First-principles data

## Ca4Sc2Ir3O4 in I4/mmm, no. 139
r²SCAN results
E_form: -2.2 eV atom⁻¹

## LaSc3TaCN4 in C2/m
r²SCAN results
E_form: -1.6 eV atom⁻¹

## NaTl4In5Se10 in R-3m
r²SCAN+rVV10 results
E_form: -0.7 eV atom⁻¹

## LaW6N9 in P-62m
r²SCAN results
E_form: -0.8 eV atom⁻¹